{"formula": "gaseous BH2(OH2)", "case": "name: aquadihydridoboron", "xc": "ωB97M-V//ωB97X-D3(BJ)", "O 2p AO contribution to the excess-electron MO (fragmented anion) [%]": 66, "H 1s AO contribution to the excess-electron MO (fragmented anion) [%]": 30, "r_rms of the excess-electron orbital (fragmented anion) [Å]": 1.6}
{"formula": "indium gallium oxide (amorphous, 3 In per 1 Ga)", "case": "O atom (bonded to 3 In and 1 Ga; 2.93 Å from the defect) at an O vacancy holding one H (charge +1; as H on metal; the missing O was bonded to 2 In and 1 Ga; nearest metals Ga at 1.8 Å, In at 2.6 Å, In at 2.6 Å, Ga at 2.9 Å and In at 3.6 Å)", "xc": "DFT (r2SCAN)", "remark": "such values missed their lab check; a learned potential made the glass", "¹⁷O quadrupole coupling constant (C_Q) [MHz]": 4.85, "EFG tensor asymmetry": 0.47}
{"formula": "the reaction BH2OC(CH3)(CHC(CH3)(O))* → acac* + BH2* on Mo(321)", "case": "acac: acetylacetonate", "xc": "harmonic transition-state theory on optB88-vdW//rev-vdW-DF2", "remark": "the same calculation in rev-vdW-DF2 missed its lab check on barriers", "base-10 logarithm of the forward reaction rate constant in s⁻¹ at 200 °C": 8.4, "base-10 logarithm of the forward reaction rate constant in s⁻¹ at 300 °C": 9.2, "base-10 logarithm of the forward reaction rate constant in s⁻¹ at 400 °C": 9.8, "base-10 logarithm of the per-site reverse rate constant in s⁻¹ at 300 °C and unit coverages": 1.6, "log10 of the reactive sticking coefficient at 300 °C": 0.0}
{"formula": "anatase-type TiO2 with Ti-site co-doping by 2 Sc and 2 Sb per 8 formula units", "case": "relaxed to zero stress, lowest-energy configuration sampled, SG P2221", "xc": "r2SCAN+rVV10", "remark": "not checked against measurements", "smallest unit-cell parameter [Å]": 3.846, "length of the intermediate cell axis [Å]": 3.846, "longest lattice parameter [Å]": 9.943, "V_cell/Z [Å3]": 36.76, "maximum atomic displacement from ideal positions [Å]": 0.13}
{"formula": "gas-phase dissociation GeMe2(iPr) → GeMe(iPr) + CH3", "xc": "PBE0-D3(BJ)//ωB97X-D3(BJ)", "remark": "not checked against measurements", "bond cleavage energy at 0 K [eV]": 2.16}
{"formula": "otherwise clean Si(001)-2×1", "case": "reaction GeH3* → GeH2* + H* (decomposition of an adsorbed fragment; the group's H moves to a surface Si atom that is bonded to its site, and its Ge atom bonds to a surface Si atom that is bonded to its site) at neighbouring atoms of two dimers in one row (Si-GeH3 and Si-H), 2.36 nm² cell", "xc": "HSE06-D3(BJ)//r2SCAN+rVV10", "remark": "not checked against measurements; a state with two lone dangling bonds may have a lower, spin-polarized form; the path was followed in a higher electronic state", "reaction energy [eV]": -0.30}
{"formula": "zinc-blende CuCl", "sg": "F-43m", "xc": "RPBE//rev-vdW-DF2", "remark": "not checked against measurements; has imaginary modes", "Gf at 200 °C vs. solid Cu and Cl2 gas at 1 bar (harmonic) [eV per atom]": -0.193, "Gf at 300 °C vs. solid Cu and Cl2 gas at 1 bar (harmonic) [eV per atom]": -0.166, "Gf at 400 °C vs. solid Cu and Cl2 gas at 1 bar (harmonic) [eV per atom]": -0.140}
{"formula": "the gas-phase dissociation RhMeCl2 → RhCl2 + CH3", "xc": "ωB97M-V//ωB97X-D3(BJ)", "remark": "not checked against measurements; a ground state's spin is unsure", "bond cleavage energy at 0 K [eV]": 1.85}
{"formula": "gas-phase reaction between MoOCl4 and HCl yielding the addition product Mo(OH)Cl5", "xc": "transition-state theory with Eckart tunneling on r2SCAN-D4//ωB97X-D3(BJ)", "remark": "not checked against measurements; may be far slower at low pressure", "log₁₀ of the rate coefficient in cm³ molecule⁻¹ s⁻¹ at 100 °C in the high-pressure limit": -25.0, "log₁₀ of the rate coefficient in cm³ molecule⁻¹ s⁻¹ at 200 °C in the high-pressure limit": -22.6, "log₁₀ of the rate coefficient in cm³ molecule⁻¹ s⁻¹ at 300 °C in the high-pressure limit": -20.9, "log₁₀ of the rate coefficient in cm³ molecule⁻¹ s⁻¹ at 400 °C in the high-pressure limit": -19.7}
{"formula": "amorphous TiO2 film surface with an areal OH density of 4.1/nm²", "case": "reaction C4H9S* + H2 → BuSH + H* at a full inhibitor layer of butanethiol (bound by BuSH + OH* → C4H9S* + H2O; 2.7 per nm²), surface cell area 1.46 nm², p = 10 Pa", "xc": "transition-state theory on r2SCAN+rVV10", "remark": "this method missed its lab check on layers' densities and losses; one patch of a glass that a learned potential made", "Arrhenius activation energy of the reaction from the adsorbed state at 250 °C [eV]": 0.89, "log10 of the frequency factor for reaction of the adsorbed molecule in s⁻¹ at 250 °C": 10.0, "common logarithm of the forward reaction rate coefficient (per second, from the adsorbed state) at 250 °C": 1.4, "log10 kr (reverse reaction, kr in s⁻¹) at 250 °C": 11.7, "kB T² d ln k_des/dT for the gaseous product at 250 °C [eV]": 0.93, "log10 of the pre-exponential factor for product desorption in s⁻¹ at 250 °C": 17.7}
{"formula": "ordered Hf0.5Zr0.5O2", "sg": "Pc, no. 7", "case": "H_i-Sr_Hf associate, polar orthorhombic phase, Hf and Zr in alternate (001) planes, charge -3, C1 symmetry, local vibrational mode: the highest of 3", "xc": "DFT (r2SCAN)", "H→D isotope shift of the defect's harmonic vibrational frequency [cm^-1]": -419.6, "harmonic frequency ratio r = ω(H)/ω(D) for deuterium substitution of the defect's hydrogen": 1.399}
{"formula": "CFO on Rh(211)", "xc": "rev-vdW-DF2", "remark": "this method missed its lab check", "E_f (vs. H2O(g), CH4(g), HF(g), H2(g)) [eV]": 1.31}
{"formula": "Mg4Rh7As6", "sg": "Im-3m, no. 229", "case": "after r2SCAN structural relaxation", "xc": "r2SCAN + Boltzmann transport with a constant relaxation time", "remark": "this method missed its lab check on Hall coefficients for a constant mean free path", "ordinary low-field Hall coefficient RH at 295 K (negative for electrons) [×10⁻¹⁰ m³/C]": 3.95}
{"formula": "regular zinc-oxygen bond near the interface of amorphous SiO2 on amorphous InGaZnO4", "case": "0.6 Å into the amorphous SiO2 from interface 1, total charge 0, reaction: Zn-O + HCl → Zn-Cl + H-O", "xc": "RPBE + transition-state theory with a kT/h prefactor", "remark": "one path at one site in one model; not checked against measurements", "lg(kf/s⁻¹), ZPE-corrected, at 125 °C": -25.4, "lg(kf/s⁻¹), ZPE-corrected, at 400 °C": -9.5}
{"formula": "interstitial O near the a-Al2O3/a-InGaZnO4 interface", "case": "0.8 Å into the amorphous InGaZnO4 from interface 1, bonded to 1 O at charge +2, bonded to 1 Al + 1 Ga + 1 Zn at charge -2", "xc": "DFT (r2SCAN)", "remark": "one site in one model; shallow levels aren't counted; includes a wider rearrangement of the stack; the defect moves or rebonds away from this site", "equilibrium charge state for EF = E_VBM of a-InGaZnO4 [e]": 2, "stable charge state at the CBM of amorphous InGaZnO4 [e]": -2}
{"formula": "Bi-doped Si (Fd-3m, 2.3×10²⁰ cm⁻³, 0.463 at.% substitutional Bi)", "case": "regularly spaced neutral dopants, constrained to the pristine r2SCAN cell, no SO coupling", "xc": "DFT (r2SCAN)", "remark": "not checked against measurements", "Fermi level referenced to the CBM in the charged, jellium-compensated undoped cell with as many conduction electrons [eV]": 0.120}
{"formula": "reaction Mo((CH3)3CN)2(N(CH3)2)* → Mo((CH3)3CN)(N(CH3)2)* + (CH3)3CN* on Mo/N-terminated β-Mo2N(001)", "xc": "optB88-vdW//rev-vdW-DF2", "remark": "the same calculation in rev-vdW-DF2 missed its lab check; the program warned about an electronic state; the barrier may be too low, as DFT didn't follow the whole path", "forward barrier Ea,fwd, referenced to the adsorbed reactant [eV]": 1.05}
{"formula": "wet-chemical oxidation of the Ge-H bond in GeF3-H with an aqueous H2O2 solution", "case": "3 additional explicit water molecules, 1 M etchant, stepwise oxidation", "xc": "ωB97M-V/C-PCM//B3LYP-D4", "remark": "this method missed its lab check; probably too high, as this functional overestimates saddles with a long O-O bond; ωB97M-V's barriers for Ge and SiGe are far above those from measured etch rates", "Δ‡G at 25 °C (greatest increase from the reactants or any preceding local minimum) [kJ/mol]": 103.4, "log10 of the Eyring rate constant per bond (s⁻¹) at 25 °C and 1 M etchant": -5.3}
{"formula": "InAs", "case": "point defect C_In, 1×10²⁰ cm⁻³ of defects in the +1 charge state, neglecting phonon-carrier scattering", "xc": "HSE06 (partly with r2SCAN force constants) + T-matrix and Boltzmann transport", "remark": "the same calculation in r2SCAN missed its lab check on dopants that give free carriers; the defect's scattering is probably a little low; from a small supercell, whose images affect the defect strongly", "phonon thermal conductivity degradation (T = 300 K) [%]": 39, "excess thermal resistivity at 300 K [m K/kW]": 24}
{"formula": "gallium zinc oxide (amorphous, 5 Ga per 1 Zn)", "case": "Ga atom (bonded to 4 O; 3.66 Å from the defect) at an O vacancy holding one H (charge -1; as H on metal; the missing O was bonded to 2 Ga and 1 Zn; nearest metals Ga at 1.2 Å, Ga at 1.8 Å, Zn at 2.5 Å, Ga at 3.3 Å and Ga at 3.3 Å)", "xc": "DFT (r2SCAN)", "remark": "not checked against measurements; a learned potential made the glass; metals trap two of the electrons, and in HSE06 such forms are almost never as stable as charge +1; without the cell's charged background, about 0.2 eV higher per unit of positive charge; with the core hole its sign may differ", "Ga 1s BE shift (initial state only) vs. mean Ga BE of the defect-free film [eV]": 0.05, "initial-state chemical shift of the Ga 1s XPS binding energy from the same atom's defect-free value [eV]": -0.15}
{"formula": "ZnTe", "case": "point defect Re_Zn, μi = μi(pure element) for every species", "xc": "r2SCAN+rVV10 with HSE06 band edges", "remark": "not checked against measurements", "defect formation energy with EF halfway between the VBM and CBM [eV]": 4.65, "defect charge state q (EF at midgap) [e]": 0.00}
{"formula": "gas-phase dissociation HfCp2(OH)2⁺ → HfCp(OH)2⁺ + Cp", "xc": "ωB97M-V//ωB97X-D3(BJ)", "remark": "not checked against measurements", "reaction energy for dissociation at 0 K [eV]": 1.77}
{"formula": "gas-phase reaction IrCp(chd) → IrCp + chd", "case": "chd: 1,3-cyclohexadiene", "xc": "a collision-limit estimate on PBE0-D3(BJ)", "remark": "not checked against measurements", "upper-limit estimate of log10(k∞ / s⁻¹) at T = 200 °C": -30.6, "upper-limit estimate of log10(k∞ / s⁻¹) at T = 300 °C": -21.7, "upper-limit estimate of log10(k∞ / s⁻¹) at T = 400 °C": -15.4}
{"formula": "Ge–Ge bond oxidation in GeH(GeH3)(OH)-GeH3 (a germanium cluster model) by H2O2 in aqueous solution", "case": "concerted oxidation pathway, an alternative to the lowest one located, 3 additional explicit waters, etchant concentration 1 mol/L", "xc": "ωB97M-V/C-PCM//B3LYP-D4", "remark": "this method missed its lab check; probably too high, as this functional overestimates saddles with a long O-O bond; ωB97M-V's barriers for Ge and SiGe are far above those from measured etch rates", "Δ‡G at 25 °C (greatest increase from the reactants or any preceding local minimum) [kJ/mol]": 159.3}